Computed values

HfZr3N4 (P-3m1), P-3m1 chemical order, 12% hetero-pairs by r²SCAN → density of states within about 0.4 eV of the Fermi energy 0.252 states/eV per atom, energy relative to the P-3m1 ordering with 25% unlike pairs 0.867 meV per atom
TiHfCN (Pm) by LDA → density of states within about 0.4 eV of the Fermi energy 0.304 states/eV per atom
NbZr3O8 (I4/mmm) by r²SCAN (remark: doubtful) → density of states within about 0.4 eV of the Fermi energy 0.338 states/eV per atom
Ta2Si2CGe3 (Cmm2) by PBE → density of states within about 0.4 eV of the Fermi energy 0.453 states/eV per atom
Pt7Si4 (Imm2), P = 2 GPa by PBEsol → density of states within about 0.4 eV of the Fermi energy 0.321 states/eV per atom
Hf2ZrNbO8 (P-4m2), uniaxially strained by -0.75% along [110] by r²SCAN (remark: doubtful: the average over energy may be far from the value at the Fermi level itself, and can even change the other way) → density of states within about 0.4 eV of the Fermi energy 0.259 states/eV per atom
Re2S3Te (Pmn21) by LDA → density of states within about 0.4 eV of the Fermi energy 0.786 states/eV per atom
Ta4Co6RuCu (Cm) by PBEsol → density of states within about 0.4 eV of the Fermi energy 1.283 states/eV per atom, degree of spin polarisation around EF -6.42 %, highest spin moment of any atom 0.790 μB
Pd4S5F3 (Imm2), P = 12 GPa by r²SCAN → density of states within about 0.4 eV of the Fermi energy 0.537 states/eV per atom
HfNbO4 (I41/amd) by LDA (remark: doubtful) → density of states within about 0.4 eV of the Fermi energy 0.619 states/eV per atom
SnGeTe4 (Cmc21), +0.75% (010) biaxial strain by r²SCAN → density of states within about 0.4 eV of the Fermi energy 0.385 states/eV per atom
TaSi5C3Ge3 (P3m1) by r²SCAN → density of states within about 0.4 eV of the Fermi energy 0.230 states/eV per atom
Sn3Si3C4Ge2 (P3m1), P = 10 GPa by PBE (remark: doubtful) → density of states within about 0.4 eV of the Fermi energy 0.145 states/eV per atom
Sr4RuIrO8 (C2/m), -3% (010) biaxial strain by PBEsol → density of states within about 0.4 eV of the Fermi energy 0.436 states/eV per atom, ⟨σ∥⟩ (tension positive) -8.817 GPa, degree of spin polarisation around EF -0.56 %
Co3Ni3Sn4S4 (Cm), +1.6% (001) biaxial strain by r²SCAN → density of states within about 0.4 eV of the Fermi energy 0.592 states/eV per atom
W3Mo3Co7 (R3m), in the unit cell of Nb3Mo3Co7 by BLYP → density of states within about 0.4 eV of the Fermi energy 1.134 states/eV per atom, degree of spin polarisation around EF -4.35 %, highest spin moment of any atom 0.834 μB
HfNbN2 (Ama2) by PBE → density of states within about 0.4 eV of the Fermi energy 0.369 states/eV per atom, energy relative to the ordered P-6m2 structure -12.22 meV per atom
Cu3PS4 (Pm) by r²SCAN → density of states within about 0.4 eV of the Fermi energy 0.420 states/eV per atom, energy relative to the ordered Pmn21 structure 129.0 meV per atom
Au2CuSn3 (C2/m), -3.6% biaxial strain in the (100) plane, other dimensions held by r²SCAN → density of states within about 0.4 eV of the Fermi energy 0.326 states/eV per atom, strain-induced change in total energy 40.15 meV per atom, ⟨σ∥⟩ (tension positive) -9.012 GPa
BeVMn (Ama2), +1.5% (001) biaxial strain by LDA → density of states within about 0.4 eV of the Fermi energy 0.865 states/eV per atom
WMo2VSe8 (P-6m2), +1.5% (0001) biaxial strain by rVV10 → density of states within about 0.4 eV of the Fermi energy 0.171 states/eV per atom, degree of spin polarisation around EF -26.35 %, highest spin moment of any atom 0.827 μB
WMoS4 (Pm), +2.4% (001) biaxial strain, out-of-plane dimension fixed by PBEsol → density of states within about 0.4 eV of the Fermi energy 0.329 states/eV per atom
MoW2N3 (P-62c), +2% (11-20) biaxial strain, out-of-plane dimension fixed by PBEsol → density of states within about 0.4 eV of the Fermi energy 0.471 states/eV per atom, ⟨σ∥⟩ (tension positive) 13.66 GPa
Ru3Rh2NiAl6 (Immm), shear strain of +3% between the [001] and [100] directions by PBE → density of states within about 0.4 eV of the Fermi energy 0.249 states/eV per atom, strain-induced change in total energy 4.040 meV per atom, τ 3.276 GPa